Calculated properties

Cu2PdSe4 [Imma], neutral palladium vacancy (V_Pd), 28-atom simulation cell | DFT (PBEsol) | density of states N(E) averaged over approximately E_F ± 0.4 eV: 0.585 states/eV per atom
B1 yttrium monosulphide, selenium-for-sulfur substitution (Se_S), doped with 12.5% selenium | hybrid DFT (HSE06) | density of states N(E) averaged over approximately E_F ± 0.4 eV: 0.343 states/eV per atom
InMgSc2 [Fm-3m], neutral antisite magnesium on the scandium sublattice (Mg_Sc), 32-atom simulation cell | TASK | density of states N(E) averaged over approximately E_F ± 0.4 eV: 0.639 states/eV per atom
Al6NiZn2 [P31m], neutral aluminum vacancy (V_Al) (4-fold site), 27-atom simulation cell | DFT-LDA | density of states N(E) averaged over approximately E_F ± 0.4 eV: 0.375 states/eV per atom
AgCu6Pt [P4/mmm] | hybrid DFT (HSE06) | density of states N(E) averaged over approximately E_F ± 0.4 eV: 0.183 states/eV per atom
AgCu2SbSe4 [I-42m] | hybrid DFT (HSE06) | density of states N(E) averaged over approximately E_F ± 0.4 eV: 0.026 states/eV per atom
Ru5NiAl6 [P4/mmm] | MGGAC | density of states N(E) averaged over approximately E_F ± 0.4 eV: 0.596 states/eV per atom
enargite (AsCu3S4), tungsten-for-arsenic substitution (W_As), 1 of 4 replaced | DFT (PBEsol) | density of states N(E) averaged over approximately E_F ± 0.4 eV: 0.275 states/eV per atom
IrYZn [P31m], neutral antisite yttrium on the iridium sublattice (Y_Ir) (next to 3 Y and 6 Zn), 27-atom simulation cell | DFT (PBEsol) | density of states N(E) averaged over approximately E_F ± 0.4 eV: 0.591 states/eV per atom
Hf5Ni [P2/m] | MVS | density of states N(E) averaged over approximately E_F ± 0.4 eV: 0.968 states/eV per atom
UAl2 [Fd-3m], Lu substituting for U, 1 in 8 | DFT-LDA | density of states N(E) averaged over approximately E_F ± 0.4 eV: 1.788 states/eV per atom | degree of spin polarisation around E_F: 36.14 % | total spin magnetic moment of the cell: 13.94 μ_B | maximum site-projected spin moment: 1.712 μ_B
Nb2VO6 [P42/mnm], Ti substituting for V, 1 in 4 | DFT (PBEsol) (remark: not the ground state) | density of states N(E) averaged over approximately E_F ± 0.4 eV: 0.499 states/eV per atom | degree of spin polarisation around E_F: 20.09 % | total spin magnetic moment of the cell: 7.502 μ_B | maximum site-projected spin moment: 1.494 μ_B
Ba3O7Rh2 [I4/mmm], neutral barium vacancy (V_Ba) (12-fold site), 24-atom simulation cell | DFT (r2SCAN) | density of states N(E) averaged over approximately E_F ± 0.4 eV: 0.430 states/eV per atom | degree of spin polarisation around E_F: -62.34 % | total spin magnetic moment of the cell: 7.252 μ_B | maximum site-projected spin moment: 0.950 μ_B
HfPt9Sn2 [P4/mmm], gold-for-platinum substitution (Au_Pt) (site 3 of 4), 1 of 36 replaced | optB88-vdW | density of states N(E) averaged over approximately E_F ± 0.4 eV: 0.293 states/eV per atom
TiNbGaC [P-6m2], neutral Ti-on-Nb antisite, 32-atom cell | hybrid DFT (HSE06) | density of states N(E) averaged over approximately E_F ± 0.4 eV: 0.243 states/eV per atom
Ba4CuPd3 [Pmm2] | BEEF-vdW | density of states N(E) averaged over approximately E_F ± 0.4 eV: 0.506 states/eV per atom
ordered ZrIn0.5Al0.5 [I-4m2], titanium-for-zirconium substitution (Ti_Zr) (site 1 of 2), 1 of 18 replaced | TM | density of states N(E) averaged over approximately E_F ± 0.4 eV: 0.635 states/eV per atom
S8Zr5 [C2/m], neutral zirconium vacancy (V_Zr) (site 1 of 3), 26-atom simulation cell | DFT (r2SCAN) | density of states N(E) averaged over approximately E_F ± 0.4 eV: 0.345 states/eV per atom
K3O9ScTa2 [P-3m1] | mBEEF | density of states N(E) averaged over approximately E_F ± 0.4 eV: 0.576 states/eV per atom
CoFePtNi [P2/m] | BEEF-vdW | density of states N(E) averaged over approximately E_F ± 0.4 eV: 0.917 states/eV per atom | degree of spin polarisation around E_F: -60.93 % | maximum site-projected spin moment: 2.793 μ_B
C15 Cr2Ti, copper-for-chromium substitution (Cu_Cr), 1 of 16 replaced | r2SCAN-L | density of states N(E) averaged over approximately E_F ± 0.4 eV: 0.848 states/eV per atom
Sb4Sc3Y [Cmmm] | hybrid DFT (HSE06) | density of states N(E) averaged over approximately E_F ± 0.4 eV: 0.108 states/eV per atom
AuPSr [Immm] | GAM (remark: doubtful) | density of states N(E) averaged over approximately E_F ± 0.4 eV: 0.123 states/eV per atom
MoSSe7W2Zr [Pm] | rev-vdW-DF2 | density of states N(E) averaged over approximately E_F ± 0.4 eV: 0.331 states/eV per atom | alloy formation enthalpy from the Pmm2 parent compounds ZrW2MoS8 and ZrW2MoSe8: 7.543 meV/atom
Nb2PdS6 [C2/m], molybdenum-for-niobium substitution (Mo_Nb), 1 of 6 replaced | DFT-LDA | density of states N(E) averaged over approximately E_F ± 0.4 eV: 0.207 states/eV per atom
AuCoSn4 [P4/mmm] | DFT (PBEsol) | density of states N(E) averaged over approximately E_F ± 0.4 eV: 0.499 states/eV per atom | arithmetic mean of the Voigt and Reuss shear moduli: 25.50 GPa | modulus of elasticity (Hill average): 69.82 GPa | c11: 125.3 GPa | c12: 77.60 GPa | c13: 65.61 GPa
Cr8Ta3W [P3m1] | DFT (PBEsol) | density of states N(E) averaged over approximately E_F ± 0.4 eV: 1.132 states/eV per atom
Sn4SbP2 [R-3m], In substituting for Sn (6-fold site), 1 in 16 | rev-vdW-DF2 (remark: doubtful) | density of states N(E) averaged over approximately E_F ± 0.4 eV: 0.380 states/eV per atom
HfNb2Ta2 [R-3m], neutral antisite tantalum on the hafnium sublattice (Ta_Hf), 35-atom simulation cell | hybrid DFT (HSE06) | density of states N(E) averaged over approximately E_F ± 0.4 eV: 1.091 states/eV per atom
InLa7 [Fm-3m], lead-for-indium substitution (Pb_In), 1 of 4 replaced | r2SCAN+SOC | density of states N(E) averaged over approximately E_F ± 0.4 eV: 1.389 states/eV per atom
ordered PdNiGe0.5Si0.5 [P4mm] | DFT (r2SCAN) | density of states N(E) averaged over approximately E_F ± 0.4 eV: 0.194 states/eV per atom
BaPPd [P-6m2] | HSEsol (remark: doubtful) | density of states N(E) averaged over approximately E_F ± 0.4 eV: 0.548 states/eV per atom